First-principles data

compound  case  theory  remark  IR band intensity per simulation cell (electric field along the surface normal) [km/mol]
α-cristobalite SiO2(101) surface with 4.9 single silanol groups per nm²  band of the Si-O stretch of OH bonded to Si (mixed with the bend of OH bonded to Si; motion of the slab's own bonds; 6 modes per cell) at the reacting site before the step O-H* + SiMe3(OEt) → O-SiMe2(OEt)* + CH4, slab model with a cell area of 1.6 nm²  rev-vdW-DF2  not checked against measurements  410